First-principles data

r2SCAN+rVV10 predicts that Sc6Sn7Cl32 (P-3) has a magnetic moment of 0.0 μ_B/atom.